Task: estimate the SevenNet-0 (machine-learned potential) result for TiIn (space group Pmma).
Answer: V/N 19.5 Å³/atom

Q: What does GGA-PBEsol give for cubic Mo3As (space group #223)?
A: The lowest zone-center optical phonon frequency (negative if imaginary) is 97.11 1/cm, the EPC constant λ is 0.741 and the electron MFP at 300 K is 3.832 nm.

Task: estimate the PET-OMat-S (machine-learned potential) result for LaAgNiZn (space group R3m).
Answer: V/N 20.6 Å³/atom

Q: What does GGA-PBEsol give for Hf5Ni3 (space group P4/mmm)?
A: The bulk modulus B0 is 146 GPa.

Q: What does GGA-PBEsol give for monoclinic MgRuGe2O6 (space group #12)?
A: The θD^el is 481.1 K.

Q: What does PET-MAD-S 1.6 (machine-learned potential) give for CsInF2Cl2 (space group P4/mmm)?
A: The lowest zone-center optical phonon frequency (negative if imaginary) is 45.01 1/cm.

Q: What does HSE give for trigonal AlIn3O4F4 (space group #156)?
A: The theoretical electronic band gap is 3.34 eV.

Task: estimate the HSE result for tetragonal Ag4H3F (space group #139).
Answer: ΔEf -0.01 eV per atom

Q: What does PET-OMat-S (machine-learned potential) give for orthorhombic TaNb3Rh4In2 (space group #38)?
A: The V/N is 17.3 Å³/atom.

Task: estimate the HSE result for tetragonal In2SnPb (space group #119) (+2% uniaxial strain along [010]).
Answer: V/N 28.1 Å³/atom

Q: What does HSE give for tetragonal SrCaF4 (space group #141) (remark: without LO-TO splitting)?
A: The maximum zone-center phonon frequency (no LO-TO splitting) is 372 1/cm.

Q: What does r²SCAN give for hexagonal Ta3W2N5 (space group #187) (on the lattice of Ta3Nb2N5)?
A: The density of states within about 0.2 eV of the Fermi energy is 0.352 states/eV per atom.

Q: What does r2SCAN+D3(BJ) give for triclinic Al2SeSBr2 (space group #2)?
A: The V/N is 27.2 Å³/atom.

Q: What does r2SCAN+rVV10 give for monoclinic Re3S3Se2Te (space group #8)?
A: The density of states within about 0.4 eV of the Fermi energy is 0.344 states/eV per atom.

Task: estimate the r²SCAN result for trigonal In3Al3Sb2As4 (space group #156) (-3% biaxial strain in the (11-20) plane).
Answer: V/N 26.7 Å³/atom

Task: estimate the PBEsol+D3(BJ) result for tetragonal InGa2Al2As5 (space group #119).
Answer: ΔEf -0.26 eV per atom

Q: What does MACE-MPA-0 (machine-learned potential) give for rhombohedral Al6Si5 (space group #167)?
A: The elastic modulus C44 is 19.46 GPa, the Poisson's ratio (Voigt–Reuss–Hill average) is 0.371, the aggregate compressional wave velocity VP is 6.558 km/s, the transverse sound velocity vt of the polycrystalline aggregate is 2.967 km/s and the θD^el is 371.3 K.

Q: What does WC give for L12 VRh3?
A: The density of states within about 0.4 eV of the Fermi energy is 0.745 states/eV per atom.

Task: estimate the HSE result for La6AsP3Se2 (space group C2) (+1.6% biaxial strain in the (100) plane).
Answer: V/N 28.5 Å³/atom

Q: What does MACE-MPA-0 (machine-learned potential) give for tetragonal gold(I) chloride (space group #141)?
A: The V/N is 29.3 Å³/atom.

Q: What does LDA give for cubic HfAuIn (space group #216)?
A: The bulk modulus B0 is 145 GPa.

Q: What does HSE give for tetragonal Al2TeSe4 (space group #87) (at 0.5 GPa)?
A: The theoretical electronic band gap is 2.22 eV.

Task: estimate the optB86b-vdW result for tetragonal Rh5Cd (space group #123) (+2.4% uniaxial strain along [110]).
Answer: density of states within about 0.2 eV of the Fermi energy 1.373 states/eV per atom

Q: What does r²SCAN give for monoclinic AlB5Sb5As (space group #6) (remark: without LO-TO splitting)?
A: The maximum zone-center phonon frequency (no LO-TO splitting) is 612 1/cm.